First-principles data

We ran DFT (LDA) on monoclinic TeS2 (tellurium disulfide) (space group C2) (remark: doubtful: the cell and its end members may not have kept one structure) and found that its mixing enthalpy (reference states: S and Te, both in space group P3221) is 40.50 meV per atom.